Computed values

At the DD-PBE0 on HSE06 geometries level, the P–Mg complex (P_C–Mg_Si) in 4H-SiC (4H polytype, charge +1, spin 1, on the quasi-cubic site of C and the quasi-cubic site of Si, about Cs symmetry, nucleus: Si with 4 C at 1.85 to 1.88 Å, 1.85 Å from the atom with the most spin, mean of 2 alike, the lower in isotropic coupling's size of 2 such) shows a N↑ − N↓ in the atom's Voronoi cell of 0.001 electrons.

At the DD-PBE0 on HSE06 geometries level, the Sr–S complex (Sr_Hf–S_O) in monoclinic HfO2 (P21/c, No. 14) (charge -1, spin 1/2, on the O site with 3 Hf at a mean 2.08 Å, about C1 symmetry, nucleus: Hf with 7 O at 2.06 to 2.25 Å and 1 S at 2.73 Å, 2.73 Å from the atom with the most spin) (remark: this charge is never the stable one) shows a N↑ − N↓ in the atom's Voronoi cell of -0.006 electrons.

At the PBEsol on HSE06 geometries level, the Sn–Pt complex (Sn_Si–Pt_Si) in Si-I (charge +1, spin 1/2, about Cs symmetry, nucleus: Si with 4 Si at 2.35 to 2.36 Å, 3.77 Å from the atom with the most spin) shows a N↑ − N↓ in the atom's Voronoi cell of 0.018 electrons.